SiAsH (P3m1) | at 0 K, PBEsol | maximum clamped Pockels coefficient r^S 3.24 pm/V | max. n³r^S 28.7 pm/V | maximum ratio of clamped n³r to the dielectric constant in the field direction 6.67 pm/V
chalcopyrite ZnSiAs2 (I-42d) | at 0 K, r2SCAN | maximum clamped Pockels coefficient r^S 2.94 pm/V | max. n³r^S 107.5 pm/V | best-direction ratio of clamped n³r to the dielectric constant along the field 8.50 pm/V
sodium hydrogen selenide (R3m) | at 0 K, PBE | maximum clamped Pockels coefficient r^S 4.05 pm/V | max. n³r^S 30.8 pm/V | maximum ratio of clamped n³r to the dielectric constant in the field direction 3.72 pm/V
kesterite Na2ZnSnS4 | at 0 K, r2SCAN+rVV10 | maximum clamped Pockels coefficient r^S 2.94 pm/V | max. n³r^S 27.2 pm/V | best-direction ratio of clamped n³r to the dielectric constant along the field 3.64 pm/V
bismuth(III) phosphate (C2) | at 0 K, PBEsol | maximum clamped Pockels coefficient r^S 24.19 pm/V | max. n³r^S 215.5 pm/V | maximum ratio of clamped n³r to the dielectric constant in the field direction 9.71 pm/V
Ca2PBr (R-3m) | at 0 K, the Pockels tensor | maximum clamped Pockels coefficient r^S 0.00 pm/V | maximum ratio of clamped n³r to the dielectric constant in the field direction 0.00 pm/V | constant-strain EO figure of merit n³r in the most favorable direction 0.0 pm/V
Be2(BO3)F (R32) | at 0 K, r2SCAN | maximum clamped Pockels coefficient r^S 0.70 pm/V | constant-strain EO figure of merit n³r in the most favorable direction 2.5 pm/V | maximum ratio of clamped n³r to the dielectric constant in the field direction 0.56 pm/V
rubidium germanium bromide (R3c) | at 0 K, r2SCAN | maximum clamped Pockels coefficient r^S 39.69 pm/V | max. n³r^S 323.6 pm/V | best-direction ratio of clamped n³r to the dielectric constant along the field 29.33 pm/V
Na2SbAsSe4 (P-1) | at 0 K, the Pockels tensor | maximum clamped Pockels coefficient r^S 0.00 pm/V | best-direction ratio of clamped n³r to the dielectric constant along the field 0.00 pm/V | max. n³r^S 0.00 pm/V
YBi(BO3)2 (R32) | at 0 K, r2SCAN | maximum clamped Pockels coefficient r^S 3.98 pm/V | constant-strain EO figure of merit n³r in the most favorable direction 30.2 pm/V | maximum ratio of clamped n³r to the dielectric constant in the field direction 2.15 pm/V
Cs1 H3 Hf2 O6 (R3) | at 0 K, r2SCAN | maximum clamped Pockels coefficient r^S 3.78 pm/V | constant-strain EO figure of merit n³r in the most favorable direction 20.3 pm/V | maximum ratio of clamped n³r to the dielectric constant in the field direction 1.53 pm/V
Ge1 N2 O1 Si1 (Cm) | at 0 K, r2SCAN | maximum clamped Pockels coefficient r^S 1.40 pm/V | maximum ratio of clamped n³r to the dielectric constant in the field direction 1.34 pm/V | constant-strain EO figure of merit n³r in the most favorable direction 9.3 pm/V